Calculated properties

r2SCAN+rVV10 predicts that the reaction Hf-O + NH3 → Hf-NH2 + H-O of one molecule with one Hf-O bond in amorphous Hf2Si2O5N2 network (at one 1.89 Å bond picked as typical, with the attacked Hf bonded to 3 O and 2 N, and the leaving O to 1 Si and 1 Hf at an angle of 157° to the bond, at the transition state) (remark: a learned potential made the glass; the attacked bond doesn't fully break) has an imaginary frequency ωi of the unstable mode in an otherwise rigid glass of 335 cm^-1, a r(Hf_attacked–O_leaving) of 2.08 angstrom, a separation between the Hf under attack and the incoming molecule's N of 2.09 angstrom, a distance between the N of the molecule and the transferred H of 2.11 angstrom and an internuclear distance r from the migrating H to the leaving-group O of 0.99 angstrom.
r2SCAN+rVV10 predicts that the reaction Ge-Ge + NH3 → Ge-NH2 + H-Ge of one molecule with one Ge-Ge bond in amorphous GeSe network (at one 2.5 Å bond picked for a low transition state, with the attacked Ge bonded to 4 Ge, and the leaving Ge to 3 Se and 1 Ge at angles of 92°, 93° and 148° to the bond, at the transition state) (remark: a learned potential made the glass; a higher saddle may lie on the way) has an imaginary frequency ωi of the unstable mode in an otherwise rigid glass of 664 cm^-1, a distance between the attacked and leaving Ge atoms of 3.72 angstrom, a separation between the Ge under attack and the incoming molecule's N of 1.89 angstrom, a distance between the N of the molecule and the transferred H of 1.59 angstrom and an internuclear distance r from the migrating H to the leaving-group Ge of 1.60 angstrom.